Computed values

According to PBEsol, ordered In0.5Al0.25Ga0.25S in I-42m has a formation energy of -0.7 eV/atom.